Calculated properties

compound; space group; case; method; remark; result
Au2 Ga1 Mn1; Fm-3m; +2.4% uniaxial deformation along [110]; PBEsol+SOC; -; "DOS near EF (about ±0.2 eV) 0.421 states/eV per atom; maximum local spin moment 3.809 Bohr magnetons; max. abs. orbital moment on a single atom 0.014 Bohr magnetons"
Co1 Fe1 Si1 Ti1; F-43m; -0.75% biaxial strain parallel to (001); r2SCAN meta-GGA; without LO-TO splitting; highest optical phonon frequency at Γ 348 cm⁻¹
Ge2 Ni1 Y1; R-3m; -; r2SCAN+rVV10; -; "resistivity–mean free path product in the basal plane 18.16 10⁻¹⁶ Ω m²; bulk resistivity × MFP, c direction 16.59 10⁻¹⁶ Ω m²"
Ba1 Ge1 Si1; P-6m2; -; PET-OMat-S (machine-learned potential); -; E_form -0.38 eV per atom